{"compound": "dissociation of adsorbed Ru(C2H5)F4 into Ru(C2H4)F4* and H* on Al-terminated RuAl(100)", "method": "harmonic transition-state theory on optB88-vdW//rev-vdW-DF2", "remark": "the same calculation in rev-vdW-DF2 missed its lab check on barriers", "log10(kf/s⁻¹) at 200 °C": -10.8, "log10(kf/s⁻¹) at 300 °C": -6.9, "log10(kf/s⁻¹) at 400 °C": -4.1, "log10 of the site-normalized backward rate constant in s⁻¹ at unit coverages, 300 °C": -7.9}
{"compound": "H elimination from cyclo[CH2CHCHCHCHCH]* to give C6H6* and H* on the (0001) facet of Co", "method": "harmonic transition-state theory on RPBE//rev-vdW-DF2", "log10(kf/s⁻¹) at 200 °C": 8.7, "log10(kf/s⁻¹) at 300 °C": 9.5, "log10(kf/s⁻¹) at 400 °C": 10.1, "log10 of the site-normalized backward rate constant in s⁻¹ at unit coverages, 300 °C": 3.9}
{"compound": "CH3NH dissociation into CH3 and NH on the Si-terminated (011) surface of PtSi (lattice axes b < a < c)", "method": "harmonic transition-state theory on r2SCAN+rVV10//rev-vdW-DF2", "remark": "the same calculation in rev-vdW-DF2 missed its lab check on barriers", "log10(kf/s⁻¹) at 200 °C": -17.0, "log10(kf/s⁻¹) at 300 °C": -11.8, "log10(kf/s⁻¹) at 400 °C": -8.1}
{"compound": "BF3* → BF2* + F* on W(110)", "method": "harmonic transition-state theory on optB88-vdW//rev-vdW-DF2", "remark": "the same calculation in rev-vdW-DF2 missed its lab check on barriers", "log10(kf/s⁻¹) at 200 °C": 10.1, "log10(kf/s⁻¹) at 300 °C": 10.7, "log10(kf/s⁻¹) at 400 °C": 11.0, "log10 of the site-normalized backward rate constant in s⁻¹ at unit coverages, 300 °C": 10.6, "log10 γ at 300 °C, γ = reaction probability per gas-surface collision": -0.5}
{"compound": "reaction NbH3Cp2* → NbH3(cyclo[CCHCHCHCH])(Cp)* + H* on Si-terminated NbSi2(10-12)", "method": "harmonic transition-state theory on RPBE//rev-vdW-DF2", "remark": "the barrier may be far too high, as the path may not begin at the reactant's lowest pose", "log10(kf/s⁻¹) at 200 °C": 5.7, "log10(kf/s⁻¹) at 300 °C": 7.0, "log10(kf/s⁻¹) at 400 °C": 7.8, "log10 of the site-normalized backward rate constant in s⁻¹ at unit coverages, 300 °C": 3.4, "log10 γ at 300 °C, γ = reaction probability per gas-surface collision": -9.7}
{"compound": "the reaction SiF3N(CH3)2* → SiF2N(CH3)2* + F* on Ni-terminated δ-Ni2Si(100) (axes b < a < c)", "method": "harmonic transition-state theory on RPBE//rev-vdW-DF2", "log10(kf/s⁻¹) at 200 °C": -0.5, "log10(kf/s⁻¹) at 300 °C": 1.7, "log10(kf/s⁻¹) at 400 °C": 3.2, "log10 of the site-normalized backward rate constant in s⁻¹ at unit coverages, 300 °C": 0.3, "log10 γ at 300 °C, γ = reaction probability per gas-surface collision": -16.8}
{"compound": "CH3CHC* → CH2CHC* + H* on Mo(321)", "method": "harmonic transition-state theory on optB88-vdW//rev-vdW-DF2", "remark": "the same calculation in rev-vdW-DF2 missed its lab check on barriers", "log10(kf/s⁻¹) at 200 °C": 11.6, "log10(kf/s⁻¹) at 300 °C": 11.8, "log10(kf/s⁻¹) at 400 °C": 12.0, "log10 of the site-normalized backward rate constant in s⁻¹ at unit coverages, 300 °C": 3.9}
{"compound": "reaction SiCl* → Cl* + Si* on Si-terminated MnP-type RhSi(011) (axes b < a < c)", "method": "harmonic transition-state theory on optB88-vdW//rev-vdW-DF2", "remark": "the same calculation in rev-vdW-DF2 missed its lab check on barriers", "log10(kf/s⁻¹) at 200 °C": 8.0, "log10(kf/s⁻¹) at 300 °C": 8.7, "log10(kf/s⁻¹) at 400 °C": 9.3, "log10 of the site-normalized backward rate constant in s⁻¹ at unit coverages, 300 °C": 5.5}